Computed values

B2GP-PLYP-D3(BJ)//ωB97X-D3(BJ) run on fragmentation of gaseous Ir(CO) into Ir⁻ and CO upon electron attachment (remark: not checked against measurements) finished: thermodynamic threshold energy at 0 K = 1.42 eV